Computed values

According to DFT-r2SCAN, Ta3VGa4 (space group Cm) (remark: doubtful: the cell and its end members may not have kept one structure) has an energy of mixing from TaGa and VGa in the Cmcm structure of 39.56 meV/atom. At the DFT-HSE06 level, TaVGa2 (space group Pm) (remark: doubtful: the cell and its end members may not have kept one structure) shows an energy of mixing from TaGa and VGa in the Cmcm structure of 108.7 meV/atom. According to DFT-HSE06, TaV3Ga4 (space group Cm) (remark: doubtful: the cell and its end members may not have kept one structure) has an energy of mixing from TaGa and VGa in the Cmcm structure of 37.22 meV/atom.